Calculated properties

compound, method, remark, "c_v (harmonic, 500 K) [J/(g K)]", "c_v (harmonic, 600 K) [J/(g K)]"
amorphous (SiO2)0.667(K2O)0.2(P2O5)0.133, r²SCAN+rVV10, a learned potential made the glass, 0.915, 0.967
amorphous Sb60As8S32, r²SCAN+rVV10, a learned potential made the glass, 0.274, 0.276